formula & case & theory & remark & result \\
\hline
β-trisilicon tetranitride & oxygen–phosphorus complex (O$_{N}$–P$_{Si}$), charge -1, spin 1/2, on the N site with 3 Si at a mean 1.73 Å, about C1 symmetry, nucleus: N with 3 Si at 1.72 to 1.74 Å, 3.03 Å from the atom with the most spin & DFT-HSE06 & this charge is never the stable one & net p spin on the atom (in its PAW sphere) 0.020 electrons \\
Si(111), with one CH3 on each top Si atom & surface C atom (bonded to 3 H and Si; level with the surface's top heavy atom; one of 9 alike) & PBEsol ΔSCF on r2SCAN+rVV10 geometries & - & core-level C 1s binding energy (from the vacuum level, calibrated to one measured line) 288.10 eV \\
gas-phase silylation Ir(acac)(CO)2 + SiH2Cl2 → Ir(SiHCl2)(CO)2 + Hacac & Hacac: acetylacetone (enol), acac: acetylacetonate & r2SCAN-D4//ωB97X-D3(BJ) & not checked against measurements & transition-state enthalpy at 298 K (relative to the separated reactants, singlet path, step 1 of 2) 40.8 kJ/mol \\
a single Ru adatom on two layers of pseudomorphic Cu on Rh(111) & - & r2SCAN+rVV10 & not checked against measurements; the program warned about an electronic state; the slab's magnetism may be an artefact; the added element's arrangement is assumed & hopping diffusion barrier in the easiest direction 0.054 eV; barrier for exchange with a surface atom 0.391 eV \\